Computed values

When a substitutional nitrogen impurity (N_O) in an amorphous oxide of In and Zn in the atomic ratio 5:1 (O site, first coordination shell in the undefected structure: 3 In at 2.04, 2.07, 2.11 Å) is calculated with HSE06 (remark: a learned potential made the glass; not checked against measurements, and a related check on crystals missed; a single hole may be bound too weakly; one site in one model; includes a lasting rearrangement of the glass), the effective correlation energy U is 0.00 eV.
When the etch step SF4(g) → F (on 1 Ni) + SF3 (on 2 Ni and 1 O), with the surface's Ni-O parted (SF4 breaking its S-F bond) on bare NiO(100) (1.38 nm² cell) is calculated with ωB97M-V//r2SCAN+rVV10 (remark: not checked against measurements; no Hubbard U; the path starts from an adduct; the saddle covers only a later part of the step; the saddle covers only part of the step), the reverse barrier is 0.20 eV.